DFT results

We ran GGA-PBEsol on LiNbSO$_{6}$ (R3, no. 146) and found that its low-frequency dielectric constant is 50.7.
When TiZr2Zn3 (P4/mmm) is calculated with r2SCAN+rVV10, the atomic volume is 17.1 Å³/atom.